Calculated properties

Formula; Space group; System; Functional; Bulk elastic modulus [GPa]; experiment
Fe₄Ni; Fmmm; -; PET-OMat-S (machine-learned potential); 151; Fe0.8Ni0.2 (alloy, ε (hcp), P63/mmc): bulk modulus = 171.8 GPa (high-pressure phase, extrapolated to zero pressure, diamond-anvil XRD)
YB₂; P6/mmm; on the lattice of ScB2; PBEsol; 296; -
Mn₆IrFeN₂; Fm3̄m; -; SevenNet-l3i5 (machine-learned potential); 129; -
AuCu₃O₂; R3̄m; -; PBEsol; 126; -